Simulation summary

According to LAK on r2SCAN geometries, an O atom (bonded to 1 In and 3 Zn; 1.83 Å from the defect) at interstitial H (charge +1; as a hydroxyl; nearest metals Zn at 2.5 Å, Zn at 2.6 Å, Zn at 2.6 Å, In at 2.6 Å and In at 2.8 Å) in non-crystalline In-Zn oxide of metal composition In:Zn = 1:1 (remark: such values missed their lab check; a learned potential made the glass) has a quadrupole coupling C_Q of ¹⁷O of -2.95 MHz.